Computed values

PET-OMat-S+D3(BJ) (machine-learned potential) run on trigonal BaTiP2S8 (P-3), +4.5% biaxial strain in the (0001) plane, other dimensions held finished: strain energy = 24.12 meV/atom, average in-plane stress (σ_xx + σ_yy)/2 (tensile > 0) = 3.572 GPa
DFT (PBEsol) run on rhombohedral ordered Mg0.5Hg0.5Se0.75Te0.25 (R3m), +2% biaxial strain in the (11-20) plane finished: strain energy = 4.908 meV/atom, average in-plane stress (σ_xx + σ_yy)/2 (tensile > 0) = 1.366 GPa
PET-OMat-S (machine-learned potential) run on orthorhombic BaCaMgTe3 (Cmcm), +3% biaxial strain in the (100) plane finished: strain energy = 6.873 meV/atom, average in-plane stress (σ_xx + σ_yy)/2 (tensile > 0) = 0.968 GPa
MACE-MPA-0 (machine-learned potential) run on CaAl2C2 (P-3m1), -2.4% biaxial strain in the (0001) plane finished: strain energy = 16.59 meV/atom, average in-plane stress (σ_xx + σ_yy)/2 (tensile > 0) = -8.855 GPa
optB88-vdW run on CaHOF (R3m), +1.6% biaxial strain in the (0001) plane, other dimensions held finished: strain energy = 3.129 meV/atom, average in-plane stress (σ_xx + σ_yy)/2 (tensile > 0) = 2.165 GPa
DFT (PBEsol) run on rhombohedral ordered In0.2Ga0.8P0.8Sb0.2 (R3m), +4.5% shear strain between [11-20] and [1-100] finished: strain energy = 5.751 meV/atom, shear stress component = 1.905 GPa
PET-OMat-S (machine-learned potential) run on chalcopyrite-type zinc silicon phosphide, -1% uniaxial strain along [110] finished: strain energy = 0.937 meV/atom, uniaxial stress (tension positive) = -1.507 GPa
PET-OMat-S (machine-learned potential) run on orthorhombic Ga2NSb (Pmc21), +2.4% uniaxial strain along [100], other dimensions held finished: strain energy = 3.102 meV/atom, uniaxial stress (tension positive) = 2.052 GPa
DFT (PBEsol) run on half-Heusler TiPtGe, -3% biaxial strain in the (110) plane finished: strain energy = 31.14 meV/atom, average in-plane stress (σ_xx + σ_yy)/2 (tensile > 0) = -9.860 GPa
MACE-MPA-0 (machine-learned potential) run on rhombohedral SnB2TiO6 (R-3), -0.8% biaxial strain in the (11-20) plane finished: strain energy = 0.936 meV/atom, average in-plane stress (σ_xx + σ_yy)/2 (tensile > 0) = -1.650 GPa
r2SCAN+SOC run on rhombohedral ordered In0.5Al0.5P0.75Sb0.25 (R3m), -1% biaxial strain in the (11-20) plane finished: strain energy = 2.229 meV/atom, average in-plane stress (σ_xx + σ_yy)/2 (tensile > 0) = -1.427 GPa
SevenNet-0 (machine-learned potential) run on trigonal InGa5P5Sb (P3m1), +2.4% biaxial strain in the (0001) plane, other dimensions held finished: strain energy = 10.66 meV/atom, average in-plane stress (σ_xx + σ_yy)/2 (tensile > 0) = 2.899 GPa
DFT (PBEsol) run on Sc4TiO8 (C2/m), +0.75% biaxial strain in the (010) plane finished: strain energy = 1.084 meV/atom, average in-plane stress (σ_xx + σ_yy)/2 (tensile > 0) = 1.909 GPa
DFT (r2SCAN) run on delafossite YCuO2 (R-3m), -2% uniaxial strain along [11-20] finished: strain energy = 2.980 meV/atom, uniaxial stress (tension positive) = -3.132 GPa
rigid-ion Morse (force field) run on rhombohedral ScZnAlO4 (R3m), -2.4% uniaxial strain along [0001] finished: strain energy = 3.771 meV/atom, uniaxial stress (tension positive) = -4.641 GPa
rVV10 run on monoclinic TaPtSe3Te (Cm), -3.6% biaxial strain in the (100) plane finished: strain energy = 23.20 meV/atom, average in-plane stress (σ_xx + σ_yy)/2 (tensile > 0) = -4.375 GPa
MACE-MPA-0 (machine-learned potential) run on trigonal Ba3OS2 (P-3m1), +2.4% uniaxial strain along [1-100] finished: strain energy = 1.858 meV/atom, uniaxial stress (tension positive) = 0.810 GPa
DFT (r2SCAN) run on rhombohedral ordered Hg0.4Zn0.6S0.2Se0.8 (R3m), +2.4% biaxial strain in the (11-20) plane finished: strain energy = 9.122 meV/atom, average in-plane stress (σ_xx + σ_yy)/2 (tensile > 0) = 2.454 GPa
SevenNet-l3i5 (machine-learned potential) run on orthorhombic Sc2ZrN3 (Immm), -0.5% uniaxial strain along [010] finished: strain energy = 0.352 meV/atom, uniaxial stress (tension positive) = -1.941 GPa
GFN1-xTB (tight binding) run on orthorhombic Ga5AlN6 (Cmmm), -1% biaxial strain in the (001) plane finished: strain energy = 1.756 meV/atom, average in-plane stress (σ_xx + σ_yy)/2 (tensile > 0) = -2.590 GPa
TM run on tetragonal KMg4SbBi2 (P4/mmm), +2.4% uniaxial strain along [001] finished: strain energy = 1.899 meV/atom, uniaxial stress (tension positive) = 0.856 GPa
DFT (LDA) run on rhombohedral ordered In0.25Al0.75As0.5Sb0.5 (R3m), +3% biaxial strain in the (0001) plane finished: strain energy = 18.39 meV/atom, average in-plane stress (σ_xx + σ_yy)/2 (tensile > 0) = 3.521 GPa
DFT (r2SCAN) run on trigonal KLuSe2 (P-3m1), -2% biaxial strain in the (10-10) plane finished: strain energy = 6.429 meV/atom, average in-plane stress (σ_xx + σ_yy)/2 (tensile > 0) = -1.877 GPa
rSCAN run on tetragonal ordered AlP0.75As0.25 (P-4m2), +2% biaxial strain in the (001) plane finished: strain energy = 6.772 meV/atom, average in-plane stress (σ_xx + σ_yy)/2 (tensile > 0) = 2.542 GPa